| Crystal | Symmetry | Case | Theory | Isotropic hyperfine parameter A<sub>iso</sub> of ¹⁴N [MHz] | ¹⁴N anisotropic hyperfine constant b (A∥ = a + 2b) [MHz] | ¹⁴N nuclear quadrupole coupling constant [MHz] | ∫(ρ↑ − ρ↓) dV over the atom's Voronoi cell [electrons] |
|---|---|---|---|---|---|---|---|
| wurtzite AlN | P6<sub>3</sub>mc | Cr<sub>Al</sub>, charge -1, spin 2, about C3v symmetry, nucleus: N with 3 Al at 1.86 Å and 1 Cr at 2.03 Å, 2.03 Å from the atom with the most spin | DD-PBE0 on HSE06 geometries | -2.22 | -0.42 | 0.23 | 0.039 |